DFT results

The Bi_Si-C_i associate in diamond cubic silicon (charge +1, Cs symmetry, local vibrational mode: the 2nd highest of 3, mainly a stretch of Si-C) was studied in DFT-r2SCAN, where its ν_harm equals 951 1/cm, its harmonic frequency calculated in the 64-atom host supercell with one k-point equals 947 1/cm, its harmonic wavenumber ν̃ with the defect's carbon-12 atom replaced by carbon-13 equals 923 1/cm and its harmonic frequency with one ²⁸Si atom 1.74 Å from the defect's C replaced by ³⁰Si equals 944 1/cm.
Within r2SCAN+rVV10, a loss peak (mostly the symmetric C-H stretch of CH3 bonded to N) in the infrared difference spectrum (after less before, reacting groups only, field normal to the surface, 20 cm-1 line width) of the step O-H* + O-SiMe2(NMe2)* → (O)2SiMe2* + HNMe2 (earlier: SiMe2(NMe2)2 binds at O-H and loses NMe2 as HNMe2) on amorphous SiO2 with a surface OH density of 4.1 nm⁻² (lateral cell size 1.5 nm²) (remark: such values missed their lab check in r2SCAN+rVV10; one small patch, and a learned potential made the glass; the product may have lower forms) is found to have a ν̃_harm of 2962 1/cm.
The band of the antisymmetric Si-N stretch of NH bonded to two Si (mixed with the bend of NH bonded to two Si; motion of the slab's own bonds; 9 modes per cell) on β-Si3N4(0001) with 6.0 F and 6.0 NH per nm² (lateral cell size 1.5 nm²) was studied in DFT-PBEsol (remark: such values missed their lab check in r2SCAN+rVV10), where its intensity-weighted band center in the harmonic approximation equals 940 1/cm.
The band of the bend of OH bonded to two Al and Hf (mixed with the bend of OH bonded to two Al; the 2nd highest in wavenumber of 3 such; 2 modes per cell) at the reacting site after the step O-H* + Hf(OMe)4 → O-Hf(OMe)3* + MeOH on hydroxylated α-Al2O3(0001) slab bearing 15.3 bridging OH per square nanometer of surface (lateral cell size 1.4 nm²) was studied in r2SCAN+rVV10 (remark: such values missed their lab check in r2SCAN+rVV10; the product may have lower forms), where its intensity-weighted band center in the harmonic approximation equals 914 1/cm.
Within rev-vdW-DF2, the band of the Si-O stretch of O bonded to Hf and Si (one mode per cell) at the reacting site after the step O-H* + SiMe2(NMe2)2 → O-SiMe2(NMe2)* + HNMe2 on HfO2(-111) (monoclinic, hydroxylated, terminal OH 2.3/nm², bridging OH 2.3/nm²) (lateral cell size 1.3 nm²) (remark: such values missed their lab check in r2SCAN+rVV10; the product may have lower forms) is found to have a ν̃_harm of 916 1/cm.